Calculated properties

formula  space group  case  functional  electron effective mass [m_e]
CsY2TlTe4  P-6m2  +1.2% biaxial strain in the (0001) plane  r2SCAN meta-GGA  0.57
C$_{28}$H$_{24}$N$_{2}$O$_{4}$S$_{4}$  P$\bar{1}$  at 3 GPa  r2SCAN+rVV10  1.52